Simulation summary

compound & case & method & remark & magnitude of the difference between its faces' vacuum levels [eV] \\
\hline
unsupported (110) thin film of polar orthorhombic HfO2 (space group Pmn21) with a thickness of 5 metal-atom layers & indexed with a = 3.4 Å, b = 5.1 Å, c = 3.8 Å, 2 × (O → NH) per 47 Å² on each surface & LDA on r2SCAN+rVV10 geometries & not checked against measurements; sensitive to the arrangement of H & 0.01 \\
a free-standing (010) film of 6 cation layers cut from monoclinic (P21/c) ZrO2 & with 1 H2O taken up on each face per 27 Å² cell & PBEsol on r2SCAN+rVV10 geometries & not checked against measurements; sensitive to the arrangement of H & 0.26 \\
freestanding Hf0.5Zr0.5O2 membrane with (100) faces and 6 cation layers, derived from the antipolar orthorhombic Pbca polymorph & planes indexed in a 10.0 × 5.2 × 5.1 Å lattice, alternating hafnium and zirconium planes, NH replacing oxygen at 1 site(s) per 27 Å² on each face & LDA on r2SCAN+rVV10 geometries & not checked against measurements; sensitive to the arrangement of H & 0.00 \\